Crystal & System & Theory & Remark & Result \\
\hline
Mo(110) with 0.9 F per nm² on its terrace & etch step *MoOF2 + *F → MoOF3(g) (the Mo is an adatom, and takes F from the terrace), 1.12 nm² cell & r2SCAN+rVV10 & not checked against measurements; a structure isn't fully relaxed; the open-shell product is less sure & reaction energy including product desorption 4.71 eV; desorption energy (E$_{des}$) of the gas-phase product 4.32 eV; product desorption energy, starting from its lowest-energy adsorption mode found 4.48 eV \\
amorphous HfO$_{2}$ surface bearing 6.7 OH groups per nm² & reaction HfCl4 → HfCl3* + Cl* at a full inhibitor layer of butanethiol (bound by BuSH + OH* → C4H9S* + H2O; 3.3 per nm²), surface cell area 1.19 nm² & rev-vdW-DF2//r2SCAN+rVV10 & not checked against measurements; one patch of a glass that a learned potential made & E(adsorbed products) − E(separated reactants) -0.57 eV \\
Si$_{0.5}$Ge$_{0.5}$(100)-p(2×2) (bare surface, buckled dimers) & reaction Si2H6 → SiH2(SiH3)* + H*, surface cell area 1.22 nm² & HSE06-D3(BJ)//r2SCAN+rVV10 & not checked against measurements; one random arrangement of the alloy & E(adsorbed products) − E(separated reactants) -2.01 eV \\
silicon-rich hydrogenated amorphous silicon nitride (SiN:H) with 13% H (modelled as Si52N56H16) & reaction Si-N + H2O → Si-OH + H-N of one molecule with one Si-N bond, mean over 3 typical bonds & r2SCAN on r2SCAN+rVV10 geometries & the same calculation in r2SCAN+rVV10 missed its lab check on reaction energies; the glass is a bond-switching model; many such bonds gave no path; at some sites the attacked bond doesn't fully break & E(product) − E(empty glass) − E(free molecule) 0.76 eV \\
decomposition of surface-bound CH$_{2}$CHCHC to surface-bound CHCHCHC and hydrogen adatom on Ni(111) & - & rev-vdW-DF2 & not checked against measurements & ΔE$_{rxn}$ (species adsorbed separately) 0.00 eV \\
the reaction TaCp(NH)(CO)* → TaCpN(CO)* + H* on N-terminated ε-TaN(10-11) & - & rev-vdW-DF2 & this method puts whole depositions too far uphill & ΔE$_{rxn}$ (species adsorbed separately) -0.26 eV \\
SiBrI$_{3}$* → SiBrI$_{2}$* + I* on the Si-terminated (10$\bar{1}$1) surface of hexagonal MoSi$_{2}$ & - & r2SCAN+rVV10//rev-vdW-DF2 & not checked against measurements; the surface itself rearranges & ΔE$_{rxn}$ (species adsorbed separately) -1.67 eV \\
decomposition of surface-bound CH$_{3}$CH$_{2}$CH$_{2}$CH$_{3}$ to surface-bound CH$_{3}$CH$_{2}$CH$_{2}$CH$_{2}$ and hydrogen adatom on Ru(10$\bar{1}$5) & - & optB88-vdW//rev-vdW-DF2 & not checked against measurements & ΔE$_{rxn}$ (species adsorbed separately) -0.24 eV \\
amorphous WO$_{3}$ slab with a surface OH density of 4.1 per nm², modeling the native oxide on tungsten & reaction Ru(tmm)(CO)3 → Ru(tmm)(CO)2* + CO (Ru(tmm)(CO)3 = tricarbonyl(trimethylenemethane)ruthenium), surface cell area 1.46 nm² & HSE06-D3(BJ)//r2SCAN+rVV10 & not checked against measurements; one patch of a glass that a learned potential made & E(adsorbed products) − E(separated reactants) 0.68 eV; reaction energy between isolated reactants and isolated products 0.79 eV; product desorption energy 0.11 eV \\
reaction AlH2(N(CH3)3)* → AlH2* + N(CH3)3* on Al-terminated γ-TiAl(110) & - & RPBE//rev-vdW-DF2 & this method puts whole depositions too far uphill & ΔE$_{rxn}$ (species adsorbed separately) 0.09 eV \\
amorphous SiO$_{2}$ bearing 4.1 fluorine atoms per square nanometer & reaction MoCl5 → MoCl4* + Cl*, surface cell area 1.45 nm² & r2SCAN+rVV10 & not checked against measurements; one patch of a glass that a learned potential made; the slab has a lower form & E(adsorbed products) − E(separated reactants) -0.94 eV \\
the reaction CHOH* → CH* + OH* on Ir(111) & - & RPBE//rev-vdW-DF2 & not checked against measurements & ΔE$_{rxn}$ (species adsorbed separately) -0.06 eV \\
decomposition of surface-bound CH$_{3}$C(CH$_{3}$)OH to surface-bound CH$_{3}$C(CH$_{3}$)O and hydrogen adatom on W(110) & - & optB88-vdW//rev-vdW-DF2 & not checked against measurements & ΔE$_{rxn}$ (species adsorbed separately) -1.31 eV \\
non-crystalline MgSiO$_{3}$ & reaction Si-O + HF → Si-F + H-O of one molecule with one Si-O bond, 3-bond average, typical sites & PBE0-D3(BJ) on r2SCAN+rVV10 geometries & the same calculation in r2SCAN+rVV10 missed its lab check on reaction energies; a learned potential made the glass; the search is unsure in glasses with a metal; many such bonds gave no path; at some sites the attacked bond doesn't fully break; at some sites the search may have missed a lower form & E(product) − E(empty glass) − E(free molecule) -0.23 eV \\
the reaction Al(C2H5)2(Cp)* → Al(C2H5)(Cp)* + C2H5* on Al/Ni-terminated NiAl(110) & - & optB88-vdW//rev-vdW-DF2 & this method puts whole depositions too far uphill & ΔE$_{rxn}$ (species adsorbed separately) -0.07 eV \\
splitting of Al(C$_{2}$H$_{5}$)$_{3}$F* into Al(C$_{2}$H$_{5}$)$_{2}$F* and C$_{2}$H$_{5}$* on the Al$_{3}$Ta(110) surface with aluminum as the outermost layer & - & rev-vdW-DF2 & this method puts whole depositions too far uphill & ΔE$_{rxn}$ (species adsorbed separately) -0.45 eV \\
amorphous Al$_{2}$O$_{3}$ surface bearing 7.2 OH groups per nm² & reaction O-H* + HfCl4 → O-HfCl3* + HCl at a full inhibitor layer of bis(dimethylamino)dimethylsilane (bound by SiMe2(NMe2)2 + H* → SiC4H12N* + C2H7N; 1.8 per nm²), surface cell area 1.11 nm² & rev-vdW-DF2//r2SCAN+rVV10 & not checked against measurements; one patch of a glass that a learned potential made; the separated products may be too high; the slab has a lower form & reaction energy between isolated reactants and isolated products 0.10 eV \\
otherwise bare Si(001)-(2×1) with one Sn atom immediately beneath the site & reaction Cl* + H* → HCl(g) (recombinative desorption) at neighbouring atoms of two dimers in one row (Si-Cl and Si-H), 2.36 nm² supercell & HSE06-D3(BJ)//r2SCAN+rVV10 & not checked against measurements & ΔE$_{rxn}$ (separated products) 2.53 eV \\
SiH$_{2}$OH* dissociation to SiH$_{2}$* + OH* over the Ru/Si-terminated CsCl-type RuSi(110) slab & - & rev-vdW-DF2 & not checked against measurements & ΔE$_{rxn}$ (species adsorbed separately) 0.93 eV \\
CH$_{2}$CHCH* → CHCHCH* + H* on the Si-terminated NiSi$_{2}$(111) surface & - & rev-vdW-DF2 & not checked against measurements & ΔE$_{rxn}$ (species adsorbed separately) 0.30 eV \\
surface reaction SiCl$_{3}$CH$_{2}$CHCH$_{2}$* → SiCl$_{2}$CH$_{2}$CHCH$_{2}$* + Cl* on the Ni-terminated δ-Ni$_{2}$Si(100) surface (axes b < a < c) & - & rev-vdW-DF2 & not checked against measurements & ΔE$_{rxn}$ (species adsorbed separately) -1.22 eV \\
hydrogenated amorphous silicon carbide (SiC:H) with 42% H (modelled as Si40C44H60) & reaction Si-H + H2O → Si-OH + H2 of one molecule with one Si-H bond, at one 1.48 Å bond picked as typical, with the attacked Si bonded to H at 1.48, C at 1.85, C at 1.87 and C at 1.89 Å, and the leaving H to 1 Si & r2SCAN on r2SCAN+rVV10 geometries & the same calculation in r2SCAN+rVV10 missed its lab check on reaction energies; the glass is a bond-switching model & reaction energy (relative to the gas-phase molecule and pristine glass, by-product in the gas phase, negative if exothermic) -0.79 eV \\
clean GaN(11-20) & reaction Sc (adatom) + Ga (top layer) → Sc (top layer) + Ga (adatom) (an adatom's exchange into the top layer), 1.14 nm² cell & rev-vdW-DF2//r2SCAN+rVV10 & not checked against measurements & energy change of the reaction -1.80 eV; reaction energy to the product, at the best site found -2.00 eV \\
surface reaction HF* + O* → OH* + F* on the Cu(111) surface & - & optB88-vdW//rev-vdW-DF2 & not checked against measurements & ΔE$_{rxn}$ (species adsorbed separately) -0.83 eV \\